When the (001) surface of rutile TiO2 (P42/mnm) (8.9 Å film) is calculated with DFT (PBEsol), the theoretical min. direct gap is 2.485 eV. When bulk TiO2 (rutile, P42/mnm) is measured, the smallest direct gap is 3.2 eV.
We ran HSE06 hybrid DFT on Sb substituting for Te (next to 1 Cd and 3 Zn) in Cd3ZnSeTe3 (R3m) (1 in 12) and found that its theoretical widest gap in the density of states around EF is 1.115 eV and its theoretical energy of the lowest unoccupied state relative to the highest occupied state is 0.000 eV.
When In₃Ga₃PAs₅ (P3m1) is calculated with DFT (PBE), the bulk elastic modulus is 55 GPa.
We ran DFT-LDA on a sheet of SnPS3 (R-3) (1 layer) and found that its electron affinity χ is 4.20 eV.